## cubic Fe in No. 229, decohesion at a (100) layer of silicon atoms substituting for iron, Si in the uncleaved crystal, Si areal density 3.22 nm⁻², i.e. 1 per 4 primitive 2D cells, uncharged cell, interlayer spacing 1.39 Å at the cut
PBEsol results
Si Bader charge: 0.11 e
shortest Si-Fe interatomic distance: 2.423 Å
μ(Si): 0.07 μ_B
elongation along the sheet normal: -0.02 Å

## amorphous Ta2O5, one Ne atom, at one cell's bottleneck, in a ring of 5 Ta and 5 O atoms, centred 1.72 Å from the nearest atom of the undisturbed glass, closest contact Ne to O 2.23 Å
r²SCAN+rVV10 results
remark: not checked against measurements; a learned potential made the glass; the top is approximate, as no saddle converged
gas permeation barrier, taken as the maximum insertion energy along the easiest path through the glass with respect to the free gas: 1.33 eV
migration energy Em (deepest site to the peak of the lowest-barrier path across the glass): 1.46 eV
zero-point vibrational energy correction to the permeation barrier height: 0.04 eV

## gaseous Y(NH2)(OEt)2, name: amidodiethoxoyttrium
binary-encounter-Bethe (BEB) theory on Hartree-Fock orbitals with an ωB97M-V threshold results
remark: not checked against measurements
total electron impact ionisation cross-section at 10 eV: 0.216 Å²
total electron impact ionisation cross-section at 12 eV: 0.837 Å²
total electron impact ionisation cross-section at 15 eV: 2.61 Å²
total electron impact ionisation cross-section at 20 eV: 6.89 Å²
total electron impact ionisation cross-section at 30 eV: 13.3 Å²
total electron impact ionisation cross-section at 50 eV: 19.0 Å²

## the gas-phase protolysis Hf(CH3O)2(OH)2 + H2O → Hf(CH3O)(OH)3 + CH3OH
ωB97X-D3(BJ) results
S(TS) − S(separated reactants) at 298 K and 1 bar on the singlet spin surface: -172.9 J/(mol K)
zero-point energy of the singlet transition state relative to the separated reactants: 3.5 kJ mol⁻¹

## near-interface Ge dangling bond with three Ge back-bonds at GeO2/Ge(001), 1.5 Å into the Ge from interface 2, total charge -1, reaction: Ge-H → H in one of that atom's back bonds
r²SCAN + transition-state theory with a kT/h prefactor results
remark: one path at one site in one model; not checked against measurements
common logarithm of the zero-point-corrected back-reaction rate in s⁻¹ at 125 °C: 8.3
common logarithm of the zero-point-corrected back-reaction rate in s⁻¹ at 400 °C: 10.4

## amorphous SiO2 slab with an areal density of 4.1 OH per nm², etch step (*O)3Si(OH) + HCl(g) + H2O(g) → (*O)3SiCl + H2O(g) + H2O(g) (HCl replacing OH, with H2O as the proton's relay), Si site with initial Si–O bond lengths of 1.59, 1.61, 1.64 and 1.65 Å, cell area 1.45 nm²
transition-state theory on ωB97M-V//r²SCAN+rVV10 results
remark: r2SCAN+rVV10 missed its lab check on barriers; a higher saddle may lie on the way; one patch of a glass that a learned potential made; one site of one small amorphous model; the products lie above the transition state; the saddle covers only a later part of the step; the surface is metastable, as it has a lower form
log10 of the kinetic constant in s⁻¹ for the adsorbed molecule passing over the barrier at 25 °C: -7.8
log10 of the kinetic constant in s⁻¹ for the adsorbed molecule passing over the barrier at 250 °C: 0.7
log10 of the kinetic constant in s⁻¹ for the adsorbed molecule passing over the barrier at 600 °C: 5.2

## Ag in Fm-3m, Na migration by the vacancy mechanism, on Ag's site, paired with a vacancy of Ag
RPBE on r²SCAN geometries results
remark: not checked against measurements
3D migration barrier: 0.51 eV
maximum saddle-point energy of the dopant-moving jumps, with the lowest dopant–vacancy pair as zero: 0.19 eV
solute–vacancy binding energy (positive = attractive): 0.09 eV

## CoAl/Zn0.67Mg0.33O/CoAl stack in short circuit ((0001)-oriented wurtzite film, Al-terminated (001) electrodes), N = 8 cation planes, zigzag-chain ordering of the minority cation, CoAl (CsCl type) strained to the film, monodomain
r²SCAN+rVV10 results
remark: not checked against measurements; an interface reacted; sensitive to the k-mesh; carriers spilled into the film in r2SCAN+rVV10, so barriers and fields reflect a pinned band edge, not the interface
displacement field D in the middle of the film: 82.0 μC/cm2

## antipolar orthorhombic (Pbca) Hf0.25Zr0.75O2 with Si on 6.25% of the cation sites, stress-free, one quasi-random Zr23Hf7Si2O64 cell
PBEsol results
remark: not checked against measurements; a more distorted form of the stress-free polar phase is lower
relative energy with respect to the ferroelectric Pca2_1 phase: 19.2 meV per formula unit

## cubic CoSi2 in No. 225, H bound to the Si vacancy
RPBE on rescaled r²SCAN geometries results
remark: not checked against measurements
log₁₀(N_vac/N_host) for a trapped H fraction of 0.5 at T = 100 °C: -11.5
log₁₀(N_vac/N_host) for a trapped H fraction of 0.5 at T = 400 °C: -6.6
log₁₀(N_vac/N_host) for a trapped H fraction of 0.5 at T = 800 °C: -4.3

## near-surface diffusion of N away from the bulk in Ni/Si-terminated NiSi(010), lattice setting b < a < c, most weakly held atom of the N overlayer at 10.4 × 10¹⁴ atoms/cm² (6 per cell), the remaining atoms left on the surface, initial state the most stable site at depth 2.15–4.3 Å, final state the most stable site at depth ≤ 2.15 Å
rev-vdW-DF2 results
remark: not checked against measurements; a whole plane shifted sideways, so it may depend on the slab's size; not the effective barrier, as the route passes a lower minimum that would trap the atom
energy of the saddle point relative to the starting site, without zero-point energy: 0.86 eV

## bare In0.5Ga0.5As(110), recoil ejection of Ga from the surface, kick 50° from the outward normal at a random open azimuth to the Ga atom, which has 3 Ga-As bonds to the surface and lies 0.84 Å below the highest atom, 1.46 nm² cell at 0 K
r2SCAN results
remark: not checked against measurements
energy cost of removing a neutral gallium atom with all atomic positions fixed: 5.85 eV